Simulation summary

At the DFT (r2SCAN) level, the chalcopyrite ZnSiAs<sub>2</sub> (110) surface shows a surface energy of 0.8 J/m^2. At the DFT (r2SCAN) level, Cu<sub>15</sub>O<sub>16</sub> (C2/m) shows a density ρ of 6.09 g/cm3, an E<sub>hull</sub> (compound itself excluded from the hull) of 17 meV/atom, an E<sub>coh</sub> per atom of 4.08 eV/atom and a DOS at the Fermi level of 0.14 per eV per atom. At the DFT (r2SCAN) level, the h-YInO<sub>3</sub> (11-20) surface shows an ionization energy of 6.0 eV. At the r2SCAN+rVV10 level, Sr<sub>4</sub>O<sub>3</sub> (Pm-3m) shows a bulk elastic modulus of 68 GPa. According to DFT (r2SCAN), KBa<sub>2</sub>HfTaO<sub>7</sub> (P4/mmm) has a density ρ of 7.10 g/cm3, an E<sub>hull</sub> (compound itself excluded from the hull) of 25 meV/atom and an E<sub>coh</sub> per atom of 6.50 eV/atom. At the DFT (r2SCAN) level, Ti<sub>2</sub>InPb (P4/mmm) shows a largest atomic magnetic moment of 1.05 μB, a magnetic polarization J of 0.00 T, an absolute spin polarisation at the Fermi level of 0.00 % and a FM stabilisation energy against the most favourable competing order of -55 meV per magnetic atom. According to RPBE, the MgCo<sub>8</sub>CdB<sub>8</sub> (001) surface (P2<sub>1</sub>/m) has an energy of oxygen adsorption with the revised Perdew–Burke–Ernzerhof (RPBE) functional of -0.39 eV, an energy of carbon adsorption with the revised Perdew–Burke–Ernzerhof (RPBE) functional of 3.10 eV and a difference in energy of adsorption (C minus O) at the GGA-RPBE level of 3.49 eV. At the r2SCAN+rVV10 level, HfGeTe (P4/nmm) shows an elastic shear modulus of 65 GPa and an E of 160 GPa. At the r2SCAN+rVV10 level, CsSn<sub>15</sub>Te<sub>15</sub>F (P1) shows a volume of 33 A^3/atom. According to hybrid DFT (HSE06), Al<sub>2</sub>(NH)(NH<sub>2</sub>)N (P2<sub>1</sub>) has a calculated minimum vertical gap between the valence and conduction bands of 4.88 eV. At the the study of a defect (r2SCAN, against HSE06's band edges) level, the H<sub>i</sub> defect in K<sub>2</sub>AgSb (Cmcm) shows a defect formation energy at mid-gap under the most favorable growth conditions of 1.45 eV. At the DFT (r2SCAN) level, the Sn<sub>4</sub>SbTe<sub>2</sub> (0001) surface (R-3m) shows a surface energy of 0.2 J/m^2. According to DFT (r2SCAN), the (101) surface of FeB-type YPt (Pnma) has a vacuum work function of 2.7 eV. According to r2SCAN+U+rVV10, Co<sub>4</sub>Mn<sub>9</sub>O<sub>26</sub> (P321) has an enthalpy of formation of -1.5 eV/atom. At the DFT (r2SCAN) level, LaB3C3 (Pm-3n) shows a volume of 8 A^3/atom. According to r2SCAN+rVV10, Zn<sub>4</sub>GaAl<sub>5</sub>Se<sub>12</sub> (P1) has a density ρ of 4.35 g/cm3, an E<sub>hull</sub> (compound itself excluded from the hull) of 45 meV/atom and an E<sub>coh</sub> per atom of 3.64 eV/atom. At the DFT (r2SCAN) level, Er<sub>4</sub>BiSb<sub>3</sub> (Pm-3m) shows a bulk elastic modulus of 65 GPa. At the DFT (r2SCAN) level, CsBa<sub>4</sub>Hf<sub>2</sub>Ta<sub>3</sub>O<sub>16</sub> (P4/mmm) shows a bulk elastic modulus of 108 GPa. At the DFT (r2SCAN) level, Ca8Ga15AlO32 (Pm) shows a bulk elastic modulus of 191 GPa. According to r2SCAN+rVV10, WSi2N4 (P63/mmc) has a density ρ of 6.88 g/cm3, an E<sub>hull</sub> (compound itself excluded from the hull) of -77 meV/atom and an E<sub>coh</sub> per atom of 6.49 eV/atom. Measurements on Bi2Ti2O7 (Fd-3m) find a band gap of 2.9 eV (powder). According to r2SCAN+U, pyrochlore Bi<sub>2</sub>Ti<sub>2</sub>O<sub>7</sub> has a calculated minimum vertical gap between the valence and conduction bands of 3.14 eV. At the r2SCAN+rVV10 level, GdAg<sub>14</sub>Cd<sub>6</sub>InSn<sub>6</sub>Te<sub>14</sub>Se<sub>14</sub> (C2) shows a density ρ of 5.99 g/cm3, an E<sub>hull</sub> (compound itself excluded from the hull) of 72 meV/atom and an E<sub>coh</sub> per atom of 3.08 eV/atom. According to r2SCAN+rVV10, CsHfSbTe (R3m) has an enthalpy of formation of -0.9 eV/atom. At the NEVPT2 level, K<sub>2</sub>CdO<sub>2</sub> (Pbcn) shows a ligand-field excitation energy to the ⁴T_1(F) state of cobalt(II) of 0.87 eV and a Co²⁺ ⁴A_2 → ⁴T_1(P) transition energy of 2.50 eV.